Computed values

With HSE12s, we obtain for CrTi₄ [I4/m] a lowest zone-centre optic mode frequency (negative when imaginary) of 101.6 cm⁻¹.
With PET-OMat-S (machine-learned potential), we obtain for Pb₂Pt₂Pd [R3̄m] a bulk elastic modulus of 99 GPa.
Calculations on AlNbTa [I4mm] with r²SCAN yield a V/N of 17.4 Å³ per atom.
Calculations on magnesium metaniobate [C2/m] with r²SCAN yield a ⟨d_NN⟩ (Nb site, 5-fold coordination) of 1.960 Å.
Calculations on Zn₃CaS₂Se₂ [R3m] with MACE-MPA-0+D3(BJ) (machine-learned potential) yield a V/N of 23.5 Å³ per atom.
With B1WC, we obtain for ZnSrBaSb₂ [Cmc2₁] a calculated band gap E_g of 0.92 eV.
With TM, we obtain for ScAsO₃ [R3m] a V/N of 14.5 Å³ per atom.
With PBEsol, we obtain for Mg3HgS3Te [Pmm2] a θ_D from the mean sound velocity of 214.9 K.